{"compound": "double perovskite Ba2CdWO6", "space_group": "Fm-3m", "method": "DFT-r2SCAN", "computed minimum direct energy gap [eV]": 3.71, "bandgap calculated with spin–orbit coupling (SOC) [eV]": 3.42}
{"compound": "KFePt3O8", "space_group": "Cm", "method": "DFT-HSE06", "computed minimum direct energy gap [eV]": 2.89, "bandgap calculated with spin–orbit coupling (SOC) [eV]": 2.84}
{"compound": "Cu2PdF8", "space_group": "C2/m", "method": "DFT-HSE06", "computed minimum direct energy gap [eV]": 2.99}
{"compound": "CsAl3P6O20", "space_group": "Aea2", "method": "DFT-HSE06", "computed minimum direct energy gap [eV]": 7.48, "bandgap calculated with spin–orbit coupling (SOC) [eV]": 7.48}
{"compound": "BaMg2Se3", "space_group": "Immm", "method": "GW (G0W0 from r2SCAN)", "computed minimum direct energy gap [eV]": 3.57, "QP weight at the VBM": 0.79, "quasiparticle residue at the bottom of the conduction band": 0.82, "bandgap calculated with spin–orbit coupling (SOC) [eV]": 3.19, "computed direct gap E_g,dir with spin-orbit coupling included [eV]": 3.55}
{"compound": "NiAl2Cl8", "space_group": "C2/c", "method": "DFT-HSE06", "computed minimum direct energy gap [eV]": 4.38}
{"compound": "NaNiAlF6", "space_group": "P4_2nm", "method": "DFT-HSE06", "computed minimum direct energy gap [eV]": 6.54}
{"compound": "KSbS3", "space_group": "P2_1", "method": "DFT-HSE06", "computed minimum direct energy gap [eV]": 2.47, "bandgap calculated with spin–orbit coupling (SOC) [eV]": 2.40, "computed direct gap E_g,dir with spin-orbit coupling included [eV]": 2.43}
{"compound": "Eu2RuH6", "space_group": "Fm-3m", "method": "DFT-HSE06", "computed minimum direct energy gap [eV]": 1.88}
{"compound": "K3LaGe2O7", "space_group": "P6_3/mmc", "method": "DFT-HSE06", "computed minimum direct energy gap [eV]": 4.83, "bandgap calculated with spin–orbit coupling (SOC) [eV]": 4.83}
{"compound": "TlCdFeF6", "space_group": "P-31c", "method": "DFT-HSE06", "computed minimum direct energy gap [eV]": 3.96, "bandgap calculated with spin–orbit coupling (SOC) [eV]": 3.90}
{"compound": "NaErP4O12", "space_group": "P2_1/c", "method": "DFT-r2SCAN", "remark": "4f levels left out", "computed minimum direct energy gap [eV]": 6.51}
{"compound": "Ta3NbMoS10", "space_group": "R3m", "method": "DFT-HSE06", "computed minimum direct energy gap [eV]": 0.19}
{"compound": "AgAl(SeO3)2", "space_group": "Pna2_1", "method": "DFT-HSE06", "computed minimum direct energy gap [eV]": 5.00, "bandgap calculated with spin–orbit coupling (SOC) [eV]": 4.72}
{"compound": "CaMnO2", "space_group": "P4/mmm", "method": "DFT-HSE06", "computed minimum direct energy gap [eV]": 3.95}
{"compound": "Gd3BiSn4O14", "space_group": "R-3m", "method": "DFT-HSE06", "computed minimum direct energy gap [eV]": 4.79, "bandgap calculated with spin–orbit coupling (SOC) [eV]": 4.48}
{"compound": "Mg2MnTaO6", "space_group": "P2_1/m", "method": "DFT-HSE06", "computed minimum direct energy gap [eV]": 2.36, "bandgap calculated with spin–orbit coupling (SOC) [eV]": 2.35}
{"compound": "BaCuCr2O8", "space_group": "P-1", "method": "DFT-HSE06", "computed minimum direct energy gap [eV]": 3.19}
{"compound": "Sr4Mn3O10", "space_group": "I4/mmm", "method": "DFT-HSE06", "computed minimum direct energy gap [eV]": 1.94}
{"compound": "KCuBr2", "space_group": "Cmcm", "method": "DFT-HSE06", "computed minimum direct energy gap [eV]": 3.15, "bandgap calculated with spin–orbit coupling (SOC) [eV]": 3.11}
{"compound": "K2Mg3SiAs4", "space_group": "C222", "method": "DFT-HSE06", "computed minimum direct energy gap [eV]": 2.01, "bandgap calculated with spin–orbit coupling (SOC) [eV]": 1.57}
{"compound": "Mn2NbV3(PO4)6", "space_group": "P1", "method": "DFT-HSE06", "computed minimum direct energy gap [eV]": 2.69}
{"compound": "ThH2Po", "space_group": "Pmmn", "method": "DFT-HSE06", "computed minimum direct energy gap [eV]": 0.85, "bandgap calculated with spin–orbit coupling (SOC) [eV]": 0.47, "computed direct gap E_g,dir with spin-orbit coupling included [eV]": 0.54}
{"compound": "Rb2WOCl5", "space_group": "I4mm", "method": "DFT-HSE06", "computed minimum direct energy gap [eV]": 2.77}